Simulation summary

| crystal | space group | system | method | theoretical band gap [eV] |
|---|---|---|---|---|
| intermetallic Hf₅In₂ | C2/m, #12 | (100) face, film 18.9 angstroms in thickness | HSE | 0.0 |
| Ca4PtAu | C2/c | (001) surface, 10.9 Å film | HSE | 0.0 |
| TiNb2C | Pmn21 | - | r²SCAN | 0.0 |
| intermetallic Co₅Pt₆Cu | - | (010) surface slab, approximately 11 Å in thickness, {110}-oriented with respect to the parent tetragonal axes | HISS | 0.0 |
| KCaAs (potassium calcium arsenide) | P4/nmm, #129 | (100) face, film 10.1 angstroms in thickness | r²SCAN | 1.3 |
| AgCdGaTeSe2 | Cc | - | DFT-LDA | 0.0 |
| ordered K₁.₂₅Li₀.₇₅O | P4̄3m, #215 | - | GGA-PBEsol | 2.1 |
| Zr₃VTe₈ (zirconium vanadium telluride) | R3̄m, #166 | isolated sheet, thickness of 2 layers | HSE06+D3(BJ) | 0.0 |
| PtB | P-3m1 | (11-20) surface, 6.1 Å film | MGGAC | 0.0 |
| Cs2LaAgI6 | P-3m1 | (10-10) surface, 21.7 Å film | r²SCAN | 2.9 |
| intermetallic Ni₆AuZn₅ | P2/m, #10 | (001) face, film 12.5 angstroms in thickness | BEEF-vdW | 0.0 |
| intermetallic IrCo₂Ni | - | (112̄0) surface slab, thickness ~8 Å, Rh replacing the outermost Co atoms | HSE | 0.0 |